compound & method & absolute wavenumber of the transition state's imaginary normal mode [1/cm] & d(O-H) of the breaking bond in the transition state [Å] & d(Te-C) of the breaking bond in the transition state [Å] & transition-state C-H bond length (bond being formed) [Å] & transition-state Te-O bond length (bond being formed) [Å] \\
\hline
gas-phase reaction TeMe2 + H2O → TeMe(OH) + CH4 & PBE0-D3(BJ) & 1549 & 1.310 & 2.616 & 1.311 & 2.246 \\